DFT results

Crystal  Symmetry  System  Theory  Remark  Result
Au₆Pd₂Ru  Immm  -  PET-OMat-S (machine-learned potential)  -  shear modulus (VRH average) 32.53 GPa; E_VRH 90.88 GPa; Poisson's ratio (Hill) 0.397; longitudinal sound velocity vl (polycrystalline) 3.412 km s⁻¹; transverse wave speed cT in a polycrystalline solid 1.412 km s⁻¹; Debye temperature from elastic constants 185.3 K
ScYO₃  Pnma  -  PBEsol  doubtful: two programs disagree under PBEsol  extinction coefficient κ (λ = 193 nm) 1.246
D019 Ir₃W  -  +1.6% biaxial strain in the (11-20) plane, other dimensions held  mBEEF  -  electronic density of states near the Fermi level (within about 0.2 eV) 0.544 states/eV per atom
CuAl2-type Sn₂Fe  -  +3% shear strain between [100] and [001]  WC  -  net magnetic moment μ 0.51 μ_B/atom
ZnHf4In5  P4/mmm  -  PBEsol  -  formation energy -0.13 eV atom⁻¹
NbV2CrN4  Cmmm  -  r2SCAN  -  net magnetic moment μ 0.73 μ_B/atom
WZr₄Ge₃  I4/mcm  -  r2SCAN  -  electronic density of states near the Fermi level (within about 0.4 eV) 0.528 states/eV per atom
ordered W₀.₅Mo₀.₅O₂  Amm2  -  r2SCAN  -  harmonic average of the effective mass of holes over crystal directions 0.485 m0
ordered PbSnSe₁.₅Te₀.₅  P4mm  -  PET-OMAD-S (machine-learned potential)  -  frequency of the lowest Γ-point optical mode (negative values denote imaginary frequencies) -52.23 cm⁻¹
MgAg2GeS4  I-42m  -  AM05  -  mean atomic volume 22.1 Å3/atom
BiSn₃Cu₄Ba₂  P4̄m2  -1% biaxial strain in the (100) plane  HSE06  -  calculated band gap 0.00 eV
Zr₂HfS₃Se₃  R3  -  B3LYP  -  strong-absorption edge at α = 10 × 10⁴ cm⁻¹ 2.611 eV; 589 nm reflectivity 29.45 %; index of refraction at 589 nm 3.373; extinction coefficient κ (λ = 589 nm) 0.000; index of refraction at 193 nm 2.540; extinction coefficient κ (λ = 193 nm) 1.750